DFT results

Formula, Space group, Case, Method, Remark, Result, lab value
Lu3Li2NaS6, C2/m, -, r2SCAN+D4, -, E_f -2.17 eV atom⁻¹, -
Co2CuAl, Fmmm, -, WC, -, magnetic moment 0.53 μ_B/atom, -
Ti2ZrMoC4, Pmmm, -, HISS, -, density of states within about 0.2 eV of the Fermi energy 0.276 states/eV per atom, -
CuAgLaY, F-43m, -, MGGAC, doubtful, mean carrier speed at the Fermi energy 3.594 10⁵ m/s, -
ZnHgCd2Te4, P3m1, -, PBEsol, -, volume per atom 32.7 A^3/atom, -
PdCu2Ir2, R-3m, -, r2SCAN+rVV10, -, density of states within about 0.2 eV of the Fermi energy 0.718 states/eV per atom, -
AgInCl4, I-4, at 3 GPa, r2SCAN, -, low-frequency dielectric constant 5.9, -
LuZnPO, R-3m, -, PBEsol, doubtful, average electronic part of the relative permittivity 8.852; long-wavelength refractive index n∞ averaged over polarisation directions 2.975, -
D022 AlNi3, -, -, PBEsol, -, ab-plane ρ × λ 9.954 10⁻¹⁶ Ω m²; product of resistivity and electron mean free path along the c direction 6.262 10⁻¹⁶ Ω m², -
Al3CuAs2Te2, P-4m2, -, PBEsol, -, minimum optical phonon frequency ω_min at the Γ point (imaginary modes negative) 49.86 cm⁻¹, -
Hf4ZnAlN2, P-6m2, -, HISS+SOC, -, calculated VBM–CBM gap 0.00 eV, -
Nb3CuRh2, C2/m, -, PBEsol, -, calculated VBM–CBM gap 0.00 eV, -
Ti3ZrMg2O10, Cm, -, PBEsol, -, volume per atom 11.8 A^3/atom, -
Sr4SeTeS2, Cmmm, -, r2SCAN, -, E_f -2.29 eV atom⁻¹, -
CrB3, R-3m, -, optB88-vdW, -, volume per atom 8.0 A^3/atom, -
GaNbTi2, Fm-3m, -, PBEsol, -, bulk modulus K 145 GPa, -
SiSbH, R3m, -, rev-vdW-DF2, without LO-TO splitting, highest Γ-point phonon frequency 2071 cm⁻¹, -
AcNaSbH, P-6m2, -1% uniaxial strain along [0001], rVV10, -, minimum optical phonon frequency ω_min at the Γ point (imaginary modes negative) 68.90 cm⁻¹, -
AgBrCl, P21/m, -, rVV10, -, a 6.707 Å; b-axis length 3.732 Å; unit cell dimension c 6.923 Å; ρ_calc 4.706 g cm⁻³; average nearest-neighbor distance 2.565 Å; conventional unit cell angle β 114.6 degrees, -
Nb3W5, P-4m2, -, PBEsol, -, minimum optical phonon frequency ω_min at the Γ point (imaginary modes negative) 86.81 cm⁻¹; phonon contribution to the basal-plane electrical resistivity at 300 K 47.51 uOhm cm; phonon contribution to the c-axis resistivity at 300 K 44.33 uOhm cm; λe-ph 0.699; electron MFP at 300 K 3.070 nm, -
SnHf2SSe5, P3m1, -, HSE06+D3(BJ), -, minimum optical phonon frequency ω_min at the Γ point (imaginary modes negative) 22.55 cm⁻¹, -
CrC4, Pnnm, on the lattice of CrB4, vdW-DF-cx, -, density of states within about 0.4 eV of the Fermi energy 0.397 states/eV per atom, -
anatase TiO2, I4_1/amd, +0.75% uniaxial strain along [100], r2SCAN, -, unit cell dimension c 9.543 Å; ρ_calc 3.871 g cm⁻³; average nearest-neighbor distance 1.935 Å; shortest bond length from Ti to its first coordination sphere 1.930 Å; distance from titanium to the furthest atom in its first coordination sphere 1.992 Å; mean lateral strain ε_lat -0.284 %, "unstrained TiO2 (anatase, I41/amd): a = 3.785, c = 9.513 Å (powder, diffraction database), density 3.79 g/cm³ (single crystal)"
CoScC2, Amm2, -, r2SCAN, -, volume per atom 10.5 A^3/atom, -
AlAu2NaF6, R-3, on the lattice of NaAg2AlF6, WC, -, calculated smallest direct gap 0.909 eV, -
CeTeH, P6_3/mmc, -, PBEsol, -, magnetic moment 0.33 μ_B/atom, -
B3 MgSe, -, "+2.25% biaxial strain in the (111) plane, other dimensions held", HSE06, -, calculated VBM–CBM gap 3.35 eV, "unstrained MgSe (zinc blende, F-43m): band gap 4.05 eV (300 K)"
PbZr2GeS6Se2, Cm, "+1% biaxial strain in the (100) plane, other dimensions held", HISS, -, calculated smallest direct gap 1.633 eV, -
ScSrBaSbO6, Cm, -, HLE16, -, average electronic part of the relative permittivity 4.009; long-wavelength refractive index n∞ averaged over polarisation directions 2.002, -
Pd2Ta, Cmcm, -, PBEsol, -, minimum optical phonon frequency ω_min at the Γ point (imaginary modes negative) 36.22 cm⁻¹, -
Ti2Sr3GeO9, P-3m1, -, HISS, -, calculated VBM–CBM gap 4.70 eV, -
NiPtIrTa, I-4m2, -, RPA@r2SCAN, -, E_f -0.59 eV atom⁻¹, -